* diamond cubic Si [Fd-3m], interstitial Y, charge +2, spin 1/2, about C3v symmetry, nucleus: Si with 4 Si at 2.35 Å, 5.99 Å from the atom with the most spin, mean of 3 alike: PBEsol on HSE06 geometries ∫(ρ↑ − ρ↓) dV over the atom's Voronoi cell 0.008 electrons